DFT results

bare (0001)-oriented ruthenium surface, surface Ru atom (bonded to 9 Ru, and to N of the adsorbate; 0.1 Å above the adsorbate-free surface's top heavy atom) beside intact adsorbed NF3, coverage 0.99 per nm² by r2SCAN on r2SCAN+rVV10 geometries (remark: at best metastable, as a reacted form is lower) -> ground-state q_Bader(Ru) 0.07 e, atoms-in-molecules (AIM) charge on Ru with the core vacancy present and its charge counted -0.21 e
α-quartz SiO2, Ir_Si center, net spin 2 μB at charge -1 and 1 μB at charge -2 by HISS (remark: such values missed their lab check) -> E_em^vert (e⁻ capture, initial q = -1) 0.55 eV, vertical photoionization energy for electron emission from charge state -2 2.94 eV, vertical optical emission energy, defect to valence band, charge -2 before capture 6.03 eV, E_opt (vertical), hole photoionization to the valence band from charge -1 8.43 eV